Within r2SCAN on r2SCAN+rVV10 geometries, an m-HfO<sub>2</sub> (001) slab in vacuum (P21/c, 6 cation layers) (2×1 cell, bare, doped with 2 Sm for Hf and 1 O vacancy per 53 Å² cell, dopants in the second cation layer) (remark: not checked against measurements; includes a move of the O vacancy to the surface) is found to have an energy of solution of Sm from cubic bixbyite Sm<sub>2</sub>O<sub>3</sub>, releasing monoclinic HfO<sub>2</sub> of 0.503 eV per Sm and a vacuum-level step change ΔΔE_vac (doped minus undoped, dopant side minus opposite side) of -1.12 eV.
Mo(CO)5 + HBr → MoHBr(CO)5 (gas phase, oxidative addition) was studied in PBE0-D3(BJ)//ωB97X-D3(BJ) (remark: the same calculation in ωB97M-V missed its lab check on transition metals' reaction enthalpies; the path may end in a higher isomer of the product), where its 298 K reaction enthalpy equals -82.4 kJ/mol.
HCOOH* → CHOH* + O* on Ru(0001) with 3.1 nm⁻² of preadsorbed N,N'-dimethylacetamidinate (1.59 nm² cell, Me-amd: N,N'-dimethylacetamidinate) was studied in rev-vdW-DF2 (remark: this method missed its lab check on clean surfaces' barriers), where its activation energy (E<sub>a</sub>) relative to the adsorbed reactant state equals 0.83 eV and its transition-state energy relative to the gas-phase reactant equals 0.36 eV.
A B atom (bonded to 3 F, and to O of the surface) of intact adsorbed BF3 on Si<sub>0.5</sub>Ge<sub>0.5</sub>(100) passivated with OH on the Si end and H on the Ge end of every dimer, switching sides from one dimer to the next in the row (coverage 0.82 per nm²) was studied in r2SCAN+rVV10 (remark: one random arrangement of the alloy), where its B-F bond length (min) equals 1.35 Å, its longest B–F bond length equals 1.38 Å, its B(adsorbate)-O(surface) bond distance equals 1.61 Å and its vertical distance above the highest heavy atom of the adsorbate-free surface equals 0.4 Å.
Within optB86b-vdW, a bilayer of MoSiGeN4 (N-Si-N-Mo-N-Ge-N from the bottom) on WSi2N4 in AbBcBbA BaAcAaB stacking (sites lettered from the bottom, anions in capitals, strained to a common lattice) (remark: not checked against measurements) is found to have an absolute VBM position (referenced to the vacuum above) of -5.791 eV and a CB edge position vs. top vacuum level of -4.475 eV.
Within RPBE-D3//r2SCAN+rVV10, Hf(NMe2)4 adsorbed on β-Si3N4(10-10) with 4.5 NH2 and 4.5 NH per nm² (coverage 0.76 per nm², intact) (remark: not checked against measurements) is found to have an E<sub>slab</sub>+ads − E<sub>slab</sub> − E<sub>ads</sub>,free of -1.03 eV.
an O vacancy with added H near the interface of amorphous Al2O3 on β-Ga2O3(-201) (3.3 Å into the β-Ga2O3 from interface 1) was studied in r²SCAN (remark: one site in one model; this method missed its lab check), where its d(Ga-H), q = +1 equals 1.618 Å, its harmonic Ga-H stretch frequency at charge +1 equals 1649 cm⁻¹, its anharmonic ν̃(Ga–H) stretch, charge state +1 equals 1593 cm⁻¹, its harmonic Ga-D stretch wavenumber at charge state +1 equals 1174 cm⁻¹ and its anharmonic fundamental Ga–²H stretch wavenumber, charge state +1 equals 1146 cm⁻¹.
the elementary reaction cyclo[CH(SiI<sub>3</sub>)CHCHCHCH]_ads → cyclo[CH(SiI<sub>2</sub>)CHCHCHCH]_ads + I_ads over Si/Ti-terminated C54-type TiSi<sub>2</sub>(131) (axis setting a < b < c) was studied in r2SCAN+rVV10//rev-vdW-DF2 (remark: the same calculation in rev-vdW-DF2 missed its lab check; close to its periodic image, so may depend on the cell's size; it probably has a faster way to split), where its activation energy (E<sub>a</sub>) relative to the adsorbed reactant state equals 0.04 eV and its transition-state energy relative to the gas-phase reactant equals -2.25 eV.